A vacant Al site (Va_Al) in Al3Li (No. 221) was studied in RPBE + dilute-defect thermodynamics (remark: the same calculation in r2SCAN missed its lab check on diffusion in compounds), where its E_f^eff (300 °C, stoichiometric) equals 0.87 eV, its effective formation energy at 300 °C with 0.2 at.% excess Al equals 0.88 eV and its effective formation energy at 300 °C with 0.2 at.% excess Li equals 0.85 eV. Al–N(CH3)3 bond cleavage, Al(N(CH3)3)* → Al* + N(CH3)3*, on Al/Co-terminated CoAl (110) was studied in optB88-vdW//rev-vdW-DF2 (remark: the same calculation in rev-vdW-DF2 missed its lab check), where its ETS − EIS, with the adsorbed reactant as initial state equals 0.99 eV. Within LAK on r2SCAN geometries, a Ga atom (bonded to 4 O; 3.74 Å from the defect) at interstitial H (charge -1; as a hydroxyl; nearest metals Zn at 2.4 Å, In at 2.7 Å, In at 2.8 Å, Zn at 2.9 Å and In at 2.9 Å) in amorphous InGaZnO4 of low density (4.75 g/cm³) (remark: such values missed their lab check; a learned potential made the glass; metals trap two of the electrons, and in HSE06 such forms are almost never as stable as charge +1; includes a lasting rearrangement of the glass) is found to have a ⁷¹Ga quadrupolar coupling constant C_Q of 8.7 MHz. Within optB88-vdW//rev-vdW-DF2, Ir(acac)(CO)2 adsorbed on Ir(111) precovered with 7.4 O per nm² (1.61 nm² cell, acac: acetylacetonate) (remark: the same calculation in rev-vdW-DF2 missed its lab check on clean surfaces) is found to have an adsorption energy (negative values indicate binding) of -1.46 eV and an adsorption energy penalty vs. the clean surface (positive = weaker binding) of 1.54 eV.